First-principles data

Within MACE-MPA-0 (machine-learned potential), MoSiC2 (Pmn21) (remark: doubtful: the cell is unstable against strain in DFT) is found to have a bulk modulus of 152 GPa. Sb4S2TeSe3 (Pm) was studied in TPSSh, where its calculated band gap equals 0.51 eV. Within SevenNet-l3i5 (machine-learned potential), lithium barium orthosilicate (Li2BaSiO4) (I-42m) is found to have an elastic constant C44 of 29.13 GPa, a Poisson's ratio (Hill average) of 0.309, a longitudinal speed of sound in a polycrystal of 5.612 km/s, a transverse speed of sound in a polycrystal of 2.951 km/s and an elastic Debye temperature of 419.8 K. Within rev-vdW-DF2, WTiS2Se2 (R3m) (on the lattice of WSnS2Se2) is found to have a density of states within about 0.2 eV of the Fermi level of 0.425 states/eV per atom.